Simulation summary

With DD-r²SCAN, we obtain for a pair made of a zinc vacancy defect and a nitrogen atom occupying an oxygen lattice site (VZn–NO) in wurtzite OZn (space group P6₃mc) (net magnetization 1 μB (q = +2), 2 μB (q = +1)) (remark: one charge is never the lowest (negative U); the same atoms are lower as another defect; it has rearranged away from the named sites; one vibration describes it poorly; from an extrapolated curve; such values missed their lab check) a Huang Rhys factor (charge +2, from the geometry of charge +1) of 46 and a Huang Rhys factor (charge +1, from the geometry of charge +2) of 150.
With r2SCAN meta-GGA, we obtain for a pair made of a gallium vacancy defect and a phosphorus atom occupying a nitrogen lattice site (VGa–PN) in alpha-GaN (net magnetization 1 μB (q = 0), 0 μB (q = -1)) (remark: the same atoms are lower as another defect; it has rearranged away from the named sites; one charge would lose its carrier to a band; one vibration describes it poorly; from an extrapolated curve; such values missed their lab check) a Huang Rhys factor (charge -1, from the geometry of charge 0) of 85.
Calculations on a tellurium atom occupying an oxygen lattice site (TeO) in bixbyite In₂O₃ (total magnetization (μB): 1 for q = +3, 0 for q = +2, metastable minimum for q = +3) with DD-r²SCAN (remark: it has rearranged away from the named sites; one charge is never the lowest (negative U); one vibration describes it poorly; such values missed their lab check) yield a Huang Rhys factor (charge +3, from the geometry of charge +2) of 55, an effective phonon energy (charge +3, along the +3/+2 configuration coordinate) of 15 meV, a Huang Rhys factor (charge +2, from the geometry of charge +3) of 82, an effective phonon energy (charge +2, along the +3/+2 configuration coordinate) of 11 meV and an emission width at 0 K (electron capture at charge +3) of 0.35 eV.
With DD-r²SCAN, we obtain for a pair made of hydrogen at an interstitial site and an indium vacancy defect (Hᵢ–Vac_In) in monoclinic GaInO₄Zn (space group P2/m) (cation-ordered structure, In site coordinated by 6 O, average distance 2.19 Å, total magnetic moment 2 μB for q = +2 and 1 μB for q = +1) (remark: the same atoms are lower as another defect; one vibration describes it poorly; from an extrapolated curve; such values missed their lab check) a Huang Rhys factor (charge +2, from the geometry of charge +1) of 96.
Calculations on a fluorine atom occupying an oxygen lattice site (FO) in corundum (Al₂O₃) (net magnetization 1 μB (q = 0), 0 μB (q = -1)) with r2SCAN meta-GGA (remark: one charge is never the lowest (negative U); it has rearranged away from the named sites; one vibration describes it poorly; such values missed their lab check) yield a Huang Rhys factor (charge 0, from the geometry of charge -1) of 67, an effective phonon energy (charge 0, along the 0/-1 configuration coordinate) of 35 meV, an effective phonon energy (charge -1, along the 0/-1 configuration coordinate) of 38 meV and an emission width at 0 K (hole capture at charge -1) of 0.72 eV.
With r2SCAN meta-GGA, we obtain for interstitial H in zinc-blende ZnSe (space group F-43m) (net spin 1 μB at charge 0 and 0 μB at charge -1) (remark: one charge is never the lowest (negative U); one vibration describes it poorly; from an extrapolated curve; such values missed their lab check) a Huang Rhys factor (charge 0, from the geometry of charge -1) of 53.
With DD-r²SCAN, we obtain for Zn on Y's site in cubic Y2O3 (space group Ia-3) (on the Y site with 6 O neighbours at a mean 2.28 Å, net spin 0 μB at charge -1 and 1 μB at charge -2) (remark: it has rearranged away from the named sites; one charge is never the lowest (negative U); one vibration describes it poorly; from an extrapolated curve; such values missed their lab check) a Huang Rhys factor (charge -2, from the geometry of charge -1) of 72.
Calculations on C on Si's site in β-Si3N4 (space group P63/m) (net spin 1 μB at charge +1 and 0 μB at charge 0) with HSE06 hybrid DFT (remark: one vibration describes it poorly; from an extrapolated curve; such values missed their lab check) yield a Huang Rhys factor (charge +1, from the geometry of charge 0) of 28.